Computed values

defect chalcopyrite HgGa2S4 [I-4] by r²SCAN -> clamped-ion dielectric permittivity ε(∞) 6.07, lowest optical phonon frequency at Γ 54 cm^-1, highest zone-centre vibrational frequency including the LO shift 387 cm^-1
Tl4ICl3 [Im-3m] by r²SCAN -> clamped-ion dielectric permittivity ε(∞) 5.59